## Fe5Sb4 (space group I4/m)
PET-OMat-S (machine-learned potential) results
softest optical mode frequency at q = 0 (negative if unstable): 73.64 cm^-1

## YCuBC (space group P4/nmm)
PBEsol results
softest optical mode frequency at q = 0 (negative if unstable): 124.6 cm^-1

## ZrTa2 (space group P6_3/mmc)
PBEsol results
softest optical mode frequency at q = 0 (negative if unstable): 60.91 cm^-1

## MgLaCuZn (space group F-43m)
PBEsol results
softest optical mode frequency at q = 0 (negative if unstable): 85.61 cm^-1

## Cs2KIrF6 (space group Fm-3m)
PBEsol results
softest optical mode frequency at q = 0 (negative if unstable): 52.90 cm^-1

## PdNi2B (space group Cmcm)
PET-OMat-S (machine-learned potential) results
softest optical mode frequency at q = 0 (negative if unstable): 116.2 cm^-1

## Ba2Pt2Al (space group R-3m)
SevenNet-0 (machine-learned potential) results
softest optical mode frequency at q = 0 (negative if unstable): 43.65 cm^-1

## Bi2InO4F (space group C2/m)
PBEsol results
softest optical mode frequency at q = 0 (negative if unstable): 56.15 cm^-1

## ordered Cd0.8Hg0.2S0.2Te0.8 (space group R3m)
PET-OMAD-S (machine-learned potential) results
softest optical mode frequency at q = 0 (negative if unstable): 17.58 cm^-1

## LaIrSbO (space group P4/nmm)
PBEsol results
softest optical mode frequency at q = 0 (negative if unstable): 63.28 cm^-1

## CoPd2 (space group Immm)
BEEF-vdW results
softest optical mode frequency at q = 0 (negative if unstable): 124.1 cm^-1

## Mg5La2Sc (space group I4/mmm)
MACE-MPA-0 (machine-learned potential) results
softest optical mode frequency at q = 0 (negative if unstable): 69.83 cm^-1

## Ca8PtIn2 (space group C2/m)
SevenNet-0 (machine-learned potential) results
softest optical mode frequency at q = 0 (negative if unstable): 16.15 cm^-1

## Co3Pt2Ni4 (space group C2/m)
SevenNet-l3i5 (machine-learned potential) results
softest optical mode frequency at q = 0 (negative if unstable): 80.31 cm^-1

## AgAl5 (space group P-3m1)
PET-OMAD-S (machine-learned potential) results
softest optical mode frequency at q = 0 (negative if unstable): 63.91 cm^-1

## ScPd2In7 (space group I4/mmm)
PBEsol results
softest optical mode frequency at q = 0 (negative if unstable): 54.00 cm^-1

## La6GeTe5 (space group C2/m)
MACE-MPA-0 (machine-learned potential) results
softest optical mode frequency at q = 0 (negative if unstable): 52.76 cm^-1

## BeCu2I4 (space group I-42m)
SevenNet-0 (machine-learned potential) results
softest optical mode frequency at q = 0 (negative if unstable): 41.26 cm^-1

## ScHf2Rh4Zn (space group R-3m)
PBEsol results
softest optical mode frequency at q = 0 (negative if unstable): 83.42 cm^-1

## FeCoNi3 (space group I4mm)
PBEsol results
softest optical mode frequency at q = 0 (negative if unstable): 120.9 cm^-1

## Co4Cu (space group R-3m)
MEAM (force field) results
softest optical mode frequency at q = 0 (negative if unstable): 82.27 cm^-1

## La2Sc2Sb2P (space group I4/mmm)
PBEsol results
softest optical mode frequency at q = 0 (negative if unstable): 61.15 cm^-1

## ordered Mg0.2Hg0.8Se (space group I-4m2)
PBEsol results
softest optical mode frequency at q = 0 (negative if unstable): 19.54 cm^-1

## La2Pd6B (space group P-3m1)
PBEsol results
softest optical mode frequency at q = 0 (negative if unstable): 66.13 cm^-1